Computed values

With r2SCAN meta-GGA, we obtain for ZnBaS2 in No. 62 a density of 4.46 g/cm³, an energy above competing phases of 30 meV/atom and a cohesive energy of 4.04 eV/atom.
Calculations on W4Ta3La7O30 in No. 2 with r²SCAN+rVV10 yield a magnetic moment of 0.00 μB/atom.
Calculations on Zr2Ni2GaSb in I-42d with r2SCAN meta-GGA yield an energy of the cheapest swap of two unlike atoms of 0.15 eV.
Calculations on a (01-12) slab of Y4Ba3O9 in No. 155 with r²SCAN+rVV10 (remark: perhaps lowered by a distortion) yield a surface energy of 1.06 J/m2.
With r2SCAN meta-GGA, we obtain for Ba3BO7P in No. 186 a formation energy of -3.07 eV/atom.
With r2SCAN meta-GGA, we obtain for Sr2CdO3 in Immm a volume of 15.7 Å³/atom.
With a search for hops corrected in HSE06 (with a learned potential, which alone relaxed some or all structures), we obtain for La2Ti2O7 in Cmc21 (remark: here with no correction for the supercell's size) a migration barrier for interstitial Cu along the easiest path, by HSE06 of 0.509 eV.
With r2SCAN meta-GGA, we obtain for a (100) slab of Ga5Ag2Mg4 in No. 10 a surface energy of 0.76 J/m2.
Calculations on a (10-11) slab of BeRu3V2 in No. 164 with r2SCAN meta-GGA yield a work function of 4.59 eV.
With HSE06 hybrid DFT, we obtain for AlCdCuTe3 in No. 122 a calculated least direct gap of 1.84 eV and a calculated band gap with spin-orbit coupling of 1.59 eV.
Calculations on zinc-blende Ge0.5Si0.5 with r²SCAN+rVV10 yield a density-of-states mass of the electrons of 1.20 mₑ, a density-of-states mass of the holes of 0.95 mₑ, an electrons' least distance to the next band, among the states near their edge of 0.31 eV, an electron mass in the lightest direction of 0.29 mₑ, an electron mass in the heaviest direction of 0.29 mₑ and a distance from the electrons' edge to the other spin's of 0.00 eV.
Calculations on Cu5Sn7 in I4mm with r²SCAN+rVV10 yield a magnetic moment of 0.00 μB/atom.
Calculations on Zn4Fe3 in No. 176 with r2SCAN meta-GGA yield a volume of 12.8 Å³/atom.
Calculations on TiSc2O5 in No. 36 with derived from a search for surface states (r²SCAN) (remark: may differ on a face or cut of like energy) yield a share of the crystal's semilocal gap that the face keeps of 92 %.
Calculations on MnMg2Ba2F10 in No. 12 with r²SCAN+U yield a bulk modulus of 72 GPa.
Calculations on RuSn7Cd8Cu16Te16S16 in No. 42 with r²SCAN+rVV10 yield a bulk modulus of 62 GPa.